Task: estimate the optB86b-vdW result for cubic Sn [Pm-3m] (remark: doubtful).
Answer: density of states within about 0.4 eV of the Fermi level 0.570 states/eV per atom